Simulation summary

Task: estimate the HSE06-D3//r2SCAN+rVV10 result for WF₆ on the bare AlN(101̄0) surface (adsorbed as the whole molecule, 1.08 per square nanometre) (remark: not checked against measurements; partly dissociated, with a bond stretched by over 18%; at best metastable, as a reacted form is lower in r2SCAN+rVV10).
Answer: adsorption energy (negative if bound) -4.01 eV

Task: estimate the DD-PBE0 on HSE06 geometries result for the Sn-F pair (Sn_{Si}–Fᵢ) in elemental silicon (charge 0, spin 1/2, about Cs symmetry, nucleus: Sn with 1 F at 2.20 Å and 3 Si at 2.51 Å, part of the defect and with the most spin) (remark: this charge is never the stable one; probably depends on the cell's size).
Answer: net spin on the atom (in its Voronoi cell) 0.144 electrons

Q: What does HSE06 give for W in an interstitial position (Wᵢ) in indium(III) phosphide (remark: a lower state may be missing; spin-orbit coupling matters here, and is left out; less sure for a partly filled d or f shell; this method missed its lab check)?
A: The transition level above valence band (+2/+1) is 0.88 eV and the transition level below conduction band (+2/+1) is 0.53 eV.

Task: estimate the r2SCAN+rVV10 result for a surface Co atom (bonded to 7 Si, and to Hf of the adsorbate; 0.6 Å below the adsorbate-free surface's top heavy atom; one of 3 alike) beside intact adsorbed Hf(NEtMe)4 on CoSi₂(111) without adsorbates, its outer trilayer consisting of one Co plane between two Si planes (0.91 nm⁻² coverage).
Answer: shortest bond length Co-Si 2.27 Å, longest bond length Co-Si 2.34 Å and bond length Co-Hf (to the adsorbate) 3.25 Å

Q: What does r2SCAN give for a Ga atom (bonded to 4 O; 3.83 Å from the defect) at an O vacancy holding one H (charge -1; as H on metal; the missing O was bonded to 4 In; nearest metals In at 1.9 Å, In at 2.4 Å, In at 2.7 Å, In at 2.9 Å and In at 3.5 Å) in amorphous In-Ga-Zn oxide (In:Ga:Zn = 2:1:1) (remark: not checked against measurements; a learned potential made the glass; it may ionize in a larger cell; metals trap two of the electrons, and in HSE06 such forms are almost never as stable as charge +1; without the cell's charged background, about 0.2 eV higher per unit of positive charge; with the core hole its sign may differ)?
A: The initial-state Ga 1s binding-energy shift (relative to its element's mean in the defect-free film) is 0.36 eV and the initial-state Ga 1s binding-energy shift (relative to the same atom without the defect) is 0.02 eV.

Task: estimate the r2SCAN+rVV10 result for HfO₂:Y,Gd (P21/c monoclinic), Y on 3.12% and Gd on 3.12% of cation sites, compensating vacancies on 1.56% of O sites (unstressed, disorder represented by a single Hf₃₀YGdO₆₃ quasirandom cell).
Answer: density 9.901 g/cm³ and effective polar phonon frequency 341 cm-1

Task: estimate the r2SCAN result for a Zn atom (bonded to 4 O; 3.64 Å from the defect) at an O vacancy holding two H (charge +2; as one H on metal and a hydroxyl; the missing O was bonded to 2 Ga and 1 Zn; nearest metals Ga at 1.8 Å, Zn at 1.9 Å, Ga at 2.0 Å, Ga at 3.2 Å and Ga at 3.4 Å) in amorphous In-Ga-Zn-O (In:Ga:Zn = 1:1:4) (remark: such values missed their lab check; a learned potential made the glass).
Answer: quadrupole coupling C_Q of ⁶⁷Zn -18.3 MHz and field-gradient asymmetry η 0.45

Task: estimate the rev-vdW-DF2 result for an adlayer of CN on Al-terminated RuAl(100) (1.07 nm² cell) (remark: the surface itself rearranges).
Answer: work function (9.3 per nm²) 6.80 eV and mean Bader charge per adsorbate (9.3 per nm²) -1.07 e

Task: estimate the rev-vdW-DF2 result for an ordered monolayer of the thiol C18H38S (R-SH → RS* + ½ H2, R = octadecyl) on clean Ag(111) single-crystal surface (2-molecule cell, 5.56 molecules/nm²) (remark: this kind of calculation missed its lab check; without the metal adatoms that real thiolates bind).
Answer: monolayer thickness (from the uncoated surface's top atom to the molecules', not counting H) 24.2 Å

Q: What does r2SCAN+rVV10 give for the reaction Ru(chd)(CO)3 → Ru(chd)(CO)2* + CO (Ru(chd)(CO)3 = tricarbonyl(1,3-cyclohexadiene)ruthenium) on a-TiO₂ (4.1 OH/nm²) (1.46 nm² supercell) (remark: not checked against measurements; one patch of a glass that a learned potential made)?
A: The reaction energy (from the separated reactants to the adsorbed products) is 0.31 eV, the reaction energy (from the separated reactants to the separated products) is 0.55 eV and the desorption energy of the gaseous product is 0.24 eV.

Q: What does r2SCAN + T-matrix and Boltzmann transport give for Hf on Ge's site in diamond-cubic Ge (Fd-3m) (neutral, Hf relaxed off the site, like an interstitial beside a vacancy) (remark: this method missed its lab check; rough, as its electronic state depends on the k-points)?
A: The lattice thermal conductivity at 300 K (1e17 defects/cm³) is 59.8 W/(m K), the lattice thermal conductivity at 300 K (1e18 defects/cm³) is 56.0 W/(m K), the lattice thermal conductivity at 300 K (1e19 defects/cm³) is 40.7 W/(m K) and the lattice thermal conductivity at 300 K (1e20 defects/cm³) is 17.0 W/(m K).

Task: estimate the CCSD(T)//ωB97X-D3(BJ) result for the gas-phase dissociative electron attachment e⁻ + ZnEtF → ZnEt⁻ + F (remark: not checked against measurements).
Answer: thermochemical threshold energy at 0 K 4.76 eV

Task: estimate the HSE06-D3(BJ)//r2SCAN+rVV10 result for the etch step (*O)2(*S)SiF + HF(g) + H2O(g) → (*O)2SiF2 + *SH + H2O(g) (HF breaking the Si-S back bond, with H2O as the proton's relay; S in place of one of the site's O neighbours) on hydroxylated α-cristobalite SiO₂(101) (4.9 OH/nm², single silanols) (1.63 nm² surface cell).
Answer: lowest unoccupied level of the slab (after the step, with any gaseous product gone, relative to vacuum) -1.41 eV

Q: What does transition-state theory on r2SCAN+rVV10 give for the reaction Ge2H6(g) → Ge2H5* + H* (dissociative adsorption) at the two atoms of one dimer (bare Ge and bare Ge) on bare silicon (001) wafer surface, 2×1 reconstructed (2.36 nm² surface cell) (remark: this method missed its lab check on barriers; a barrierless path may exist)?
A: The log10 of the rate constant of crossing the barrier in s⁻¹ (from the adsorbed state, 800 °C) is 9.5 and the log10 of the rate constant of crossing the barrier in s⁻¹ (from the adsorbed state, 1000 °C) is 9.9.

Q: What does r2SCAN ΔSCF on r2SCAN+rVV10 geometries give for a C atom (bonded to O and Cr, and to Ni of the surface; one of 2 alike) of intact adsorbed Cr(CO)6 on pristine NiAl(110) (1.08 nm⁻² coverage) (remark: not checked against measurements; at best metastable, as a reacted form is lower)?
A: The core-level C 1s binding-energy shift (relative to C bonded to O and Cr in gaseous Cr(CO)6, after adding the adsorbate-free surface's work function) is -3.27 eV, the initial-state part of the C 1s shift (relative to C bonded to O and Cr in gaseous Cr(CO)6, after adding the adsorbate-free surface's work function) is 0.42 eV and the final-state (screening) part of the C 1s shift (relative to C bonded to O and Cr in gaseous Cr(CO)6, after adding the adsorbate-free surface's work function) is -3.69 eV.

Task: estimate the r2SCAN with a full core hole result for an O atom (neighbours In at 2.08 Å (which has 4 O), In at 2.18 Å (5 O), In at 2.28 Å (6 O), In at 2.33 Å (5 O); 2.65 Å from the defect) at an O vacancy (charge +2; the missing O was bonded to 3 In and 1 Ga; nearest metals In at 1.7 Å, Ga at 2.5 Å, In at 2.5 Å, In at 2.6 Å and Zn at 3.0 Å) in a-InGaZnO₄ (low density, 5.53 g/cc) (spectral broadening 1 eV, measured ZnO peak used as the energy calibration standard) (remark: such values missed their lab check; a learned potential made the glass; includes a lasting rearrangement of the glass).
Answer: onset of the O K-edge absorption (where the cross-section reaches 0.25 Mb) 531.45 eV, centroid of the O K-edge absorption (over 528 to 548 eV) 538.05 eV, peak energy of the O K-edge absorption (1st of 4 peaks) 532.8 eV, peak energy of the O K-edge absorption (2nd of 4 peaks) 535.4 eV, peak energy of the O K-edge absorption (3rd of 4 peaks) 537.2 eV and peak energy of the O K-edge absorption (4th of 4 peaks) 547.1 eV

Q: What does r2SCAN+rVV10 on rev-vdW-DF2 geometries give for an ordered monolayer of the carboxylic acid C7H6O2 (R-COOH → RCOO* + H*, R = phenyl, H* on a surface anion) on clean monoclinic ZrO₂(1̄11) (1-molecule cell, 2.25 molecules/nm²) (remark: not checked against measurements)?
A: The reaction energy per molecule (from the uncoated surface and the gas, negative if favourable) is -2.90 eV.

Task: estimate the HISS result for interstitial H in amorphous In-Ga-Zn-O with an In:Ga:Zn atomic ratio of 3:1:2 (averaged across sites) (remark: a learned potential made the glass; not checked against measurements; leaves out levels buried in the valence band, so may be too shallow; some of its traps are shallow in r2SCAN, and may ionise in a larger cell).
Answer: filled Kohn-Sham defect level relative to the conduction band minimum (charge -1, as a hydroxyl beside two trapped electrons) -0.99 eV

Q: What does r2SCAN+rVV10 give for In/Ta co-doped tetragonal ZrO₂ (P42/nmc) with 12.5% In and 12.5% Ta on the cation sites (unstressed, disorder represented by a single Zr₂₄In₄Ta₄O₆₄ quasirandom cell)?
A: The effective coordination number of O is 3.1 and the mean bond length of O is 2.118 Å.

Q: What does r2SCAN give for a Ga atom (neighbours O at 1.81, 1.85 and 1.89 Å; H at 1.61 Å; nearest metal Ga at 3.19 Å; 1.61 Å from the defect) at an O vacancy holding two H (charge +2; as one H on metal and a hydroxyl; the missing O was bonded to 2 In, 1 Ga and 1 Zn; nearest metals Ga at 1.9 Å, Zn at 2.4 Å, In at 2.7 Å, In at 3.0 Å and In at 3.7 Å) in amorphous In-Ga-Zn-O (In:Ga:Zn = 3:2:1) (remark: such values missed their lab check; a learned potential made the glass)?
A: The quadrupole coupling C_Q of ⁷¹Ga is 20.1 MHz and the field-gradient asymmetry η is 0.53.

Q: What does LAK on r2SCAN geometries give for a Zn atom (neighbours O at 1.94, 1.97, 2.00 and 2.37 Å; nearest metal Ga at 2.84 Å; 2.07 Å from the defect) at an O vacancy (charge +1; the missing O was bonded to 1 Ga and 3 Zn; nearest metals Ga at 1.7 Å, Zn at 2.1 Å, Zn at 2.4 Å, Zn at 2.7 Å and Zn at 3.3 Å) in amorphous In-Ga-Zn-O (In:Ga:Zn = 1:3:6) (remark: not checked against measurements; a learned potential made the glass; the isotropic part lacks core polarization; this form is never the stable one in HSE06)?
A: The isotropic ⁶⁷Zn hyperfine coupling is 19.1 MHz, the principal ⁶⁷Zn hyperfine value (smallest in size) is 14.9 MHz, the principal ⁶⁷Zn hyperfine value (middle in size) is 19.3 MHz and the principal ⁶⁷Zn hyperfine value (largest in size) is 23.0 MHz.

Task: estimate the harmonic transition-state theory on RPBE//rev-vdW-DF2 result for the reaction SiI* → I* + Si* on Si-terminated hexagonal MoSi2(10-11) (remark: the surface itself rearranges; the barrier may be too low, as DFT didn't follow the whole path).
Answer: log10 of the backward rate constant in s⁻¹ (300 °C, per site at unit coverages) 7.5

Task: estimate the PBE0-D3(BJ)//ωB97X-D3(BJ) result for the gas-phase dissociation CH2Br2 → CHBr2 + H (remark: not checked against measurements).
Answer: bond dissociation energy at 0 K 3.95 eV

Q: What does rev-vdW-DF2//r2SCAN+rVV10 give for initially clean m-HfO₂(1̄11) after O → 2 Cl exchange at 1.5 O sites per nm² (1.31 nm² surface cell)?
A: The shift of the vacuum level from the unmodified surface (against the potential deep in the slab) is 0.55 eV.